Calculated properties

At the PBEsol level, KScO2 (P63/mmc) shows a lowest optical phonon frequency at Γ (imaginary shown as negative) of 78.71 cm-1, a direction-averaged optical dielectric constant of 3.939, a zero-frequency electronic refractive index (directional average) of 1.985 and an optical anisotropy Δn (ne − no) of -0.180.

According to PET-OMat-S (machine-learned potential), Zn8Te7S (P3m1) has a Hill shear modulus of 23.01 GPa, a Hill Young's modulus EH of 59.04 GPa, a max. Γ phonon freq. (computed cell) of 257.5 cm-1, an enthalpy of mixing ΔH_mix from the P63mc end members ZnS and ZnTe of 20.34 meV atom⁻¹, a νH of 0.283 and a polycrystalline longitudinal sound velocity of 3.780 km s⁻¹.

According to PET-MAD-S 1.6 (machine-learned potential), Hf3Ti2In (Cmmm) (at 1.5 GPa) has a lowest optical phonon frequency at Γ (imaginary shown as negative) of 100.6 cm-1.

At the PBEsol level, La₂BiO₂ (I4/mmm, tetragonal) (biaxial ε∥ = +0.8%, (001) plane) shows a volume of 23.1 Å³ per atom.

At the WC level, MoGa2Al (I4/mmm) shows a volume of 14.9 Å³ per atom.

According to PBEsol, In₂Ga₃AsBi₄ (R3m, rhombohedral) has a Hill shear modulus of 17.71 GPa, a Hill Young's modulus EH of 46.62 GPa, a C11 of 68.17 GPa, a C12 of 32.84 GPa, a C13 of 25.96 GPa and a C33 of 73.80 GPa.

According to N12, Zn₂ZrTiO₆ (R3, rhombohedral) has a formation energy from the elements of -2.44 eV per atom.

At the PET-OMAD-S (machine-learned potential) level, Ge9C5 (R3m) (remark: without LO-TO splitting) shows a maximum zone-center phonon frequency (no LO-TO splitting) of 932 cm-1.

At the PET-OMat-S (machine-learned potential) level, V₂MoCu (Fm3̄m, cubic) shows a volume of 13.7 Å³ per atom.

According to r2SCAN, V₉Ti₂Re (Cmmm, orthorhombic) (+3% (010) biaxial strain, out-of-plane dimension fixed) (remark: without LO-TO splitting) has a maximum zone-center phonon frequency (no LO-TO splitting) of 250 cm-1.

According to HSE06, BaBiO₂I (I4mm, tetragonal) (+6.75% shear deformation between [100] and [001]) has a calculated direct band gap of 3.201 eV.

According to r2SCAN, Pb₄SSeTe₂ (R3m, rhombohedral) (at p = 3 GPa) has a cell parameter a of 4.379 angstrom, a lattice constant c of 42.76 angstrom, a mass density of 8.385 g/cc, an average nearest-neighbor distance of 3.067 angstrom and an average distance from the Pb site to its 6 nearest neighbors of 3.095 angstrom.

According to MACE-MPA-0 (machine-learned potential), Ag₂Sn₃ (P3̄m1, trigonal) (using the Ag₂In₃ cell parameters) (remark: without LO-TO splitting) has a maximum zone-center phonon frequency (no LO-TO splitting) of 138 cm-1.

At the LDA level, LaYMo₂N₆ (Pm, monoclinic) shows a calculated direct band gap of 1.234 eV.

At the r2SCAN level, Au₅Cu (P6̄2m, hexagonal) shows a N(E) within ~0.2 eV of EF of 0.284 states/eV per atom, an intraband plasma frequency ωp (isotropic average) of 8.265 eV, a ħω_p,ab of 8.299 eV, a bare c-axis plasma frequency ωp,c of 8.198 eV, a (ρλ)_avg over directions of 9.003 10⁻¹⁶ Ω m² and an in-plane ρ0 × λ (⊥ c) of 8.816 10⁻¹⁶ Ω m².

According to r2SCAN, MgNi₅ (Cmmm, orthorhombic) has a formation energy from the elements of -0.01 eV per atom.

At the HSE06 level, NiCu₂Zn (Fm3̄m, cubic) shows a N(E) within ~0.2 eV of EF of 0.312 states/eV per atom, a Fermi velocity averaged over the Fermi surface of 10.38 10⁵ m/s, a C11 of 133.2 GPa, a C12 of 141.6 GPa and a C44 of 101.3 GPa.

According to BEEF-vdW, La₂NiGa₃ (Pmm2, orthorhombic) has a formation energy from the elements of -0.61 eV per atom.

At the r2SCAN level, Ni₅Ag (P4/mmm, tetragonal) shows a lowest optical phonon frequency at Γ (imaginary shown as negative) of 85.52 cm-1.

According to r2SCAN, CdAsS₂Br (C2/m, monoclinic) (remark: without LO-TO splitting) has a maximum zone-center phonon frequency (no LO-TO splitting) of 369 cm-1.

At the PET-OMAD-S (machine-learned potential) level, Hf₂NbGa (P4/mmm, tetragonal) shows a C11 of 126.5 GPa, a C12 of 135.2 GPa, a C13 of 89.79 GPa, a C33 of 151.2 GPa and a C44 of 59.74 GPa.

At the PBEsol+DMFT level, NiSe₂ (P3̄m1, trigonal) shows a maximum long-time d-shell magnetic moment in the paramagnetic phase of 0.078 Bohr magnetons, a highest instantaneous on-site magnetic moment of the d electrons of 1.083 Bohr magnetons and a quasiparticle mass enhancement factor m*/mb of 1.150.

According to optB88-vdW, Y2ZnSi2 (Immm) has a formation energy from the elements of -0.64 eV per atom.

According to r2SCAN+D3(BJ), Hg₃As₂I₂ (C2/m, monoclinic) has a volume of 31.2 Å³ per atom.